First-principles data

r²SCAN (VASP, relaxed, force limit: 0.01) gives P_Si at the a-Ti0.50(Si,Ge)0.50/Si0.5Ge0.5 contact (sample 11, plane 2, site 2, neighbours: 3 Ge, 1 Si) an E_seg relative to the bulk of -0.446 eV, an electron barrier height shift of -0.713 eV and a change in volume relative to the undoped structure of -0.604 Å^3.
PET-MAD (a learned potential, unrelaxed) predicts that S for Si in the film (site 2, with 2 Ge and 2 Si as neighbours) at a contact of amorphous Ti0.50(Si,Ge)0.50 on Si0.5Ge0.5, sample 11 has an E_seg relative to the bulk of -1.41 eV.
r²SCAN (VASP, relaxed) gives C_Si in the film at the a-Ni0.50Si0.50/Si interface (sample 3, site 3, neighbors: 3 Ni, 2 Si) an E_seg relative to the bulk of 0.955 eV, an electron barrier height shift of 0.0065 eV and a change in volume relative to the undoped structure of -15.3 Å^3.
PET-MAD (a learned potential, unrelaxed) gives the As-doped a-Ti0.50Si0.50/Si contact (sample 15, dopant on Si site 1 in plane 2, with 4 Si neighbors) an E_seg relative to the bulk of 0.14 eV.
HSE06 (our DFT code, unrelaxed) gives the P-doped a-Pt0.50Si0.50/Si contact (sample 2, dopant on Si site 4 in plane 2, with 4 Si neighbors) an E_seg relative to the bulk of -0.925 eV and an electron barrier height shift of -0.520 eV.
r²SCAN (VASP, relaxed) predicts that In for Si in plane 2 (site 1, with 4 Si as neighbours) at a contact of amorphous Ti0.50Si0.50 on Si, sample 10 has an E_seg relative to the bulk of -0.649 eV, an electron barrier height shift of 0.243 eV and a change in volume relative to the undoped structure of 6.57 Å^3.
r²SCAN (VASP, relaxed) predicts that P for Si in plane 2 (site 1, with 4 Si as neighbours) at a contact of amorphous Ti0.50Si0.50 on Si, sample 14 has an E_seg relative to the bulk of -0.672 eV, an electron barrier height shift of -0.101 eV and a change in volume relative to the undoped structure of -0.510 Å^3.
PET-MAD (a learned potential, unrelaxed) gives B for Ge in the film (site 4, with 6 Ti and 2 Ge as neighbours) at a contact of amorphous Ti0.50Ge0.50 on Ge, sample 1 an E_seg relative to the bulk of 0.128 eV.
HSE06 with spin–orbit coupling predicts that Ga_Si at the a-Ti0.50(Si,Ge)0.50/Si0.5Ge0.5 contact (sample 17, plane 4, site 1, neighbours: 2 Ge, 2 Si) has an E_seg relative to the bulk of -0.48 eV and an electron barrier height shift of 0.868 eV.
r²SCAN (VASP, relaxed) predicts that the B-doped a-Ti0.50Si0.50/Si contact (sample 22, dopant on Si site 2 in plane 3, with 4 Si neighbors) has an E_seg relative to the bulk of -0.377 eV, an electron barrier height shift of 0.624 eV and a change in volume relative to the undoped structure of -10.3 Å^3.
PET-MAD (a learned potential, unrelaxed) gives Sb substituting for Ge in plane 4 (site 3, 1 Ge and 3 Si neighbors) at the a-Ti0.50(Si,Ge)0.50/Si0.5Ge0.5 interface, sample 2 an E_seg relative to the bulk of 0.0458 eV.
r²SCAN (our DFT code, unrelaxed, spin orbit: False) predicts that In substituting for Ge in plane 2 (site 3, 2 Ge and 2 Si neighbors) at the a-Ti0.50(Si,Ge)0.50/Si0.5Ge0.5 interface, sample 3 has an E_seg relative to the bulk of -0.644 eV and an electron barrier height shift of 0.224 eV.